Computed values

| formula | space group | system | functional | energy relative to the unstrained structure [meV atom⁻¹] | mean in-plane stress σ<sub>∥</sub> (positive = tensile) [GPa] |
|---|---|---|---|---|---|
| C40 chromium disilicide | - | (0001) in-plane biaxial strain of +1.5%, no out-of-plane cell relaxation | PBEsol | 7.821 | 6.966 |
| tetragonal lanthanum arsenate | I4<sub>1</sub>/amd | -3% (001) biaxial strain | MACE-MPA-0+D3(BJ) (machine-learned potential) | 17.00 | -6.289 |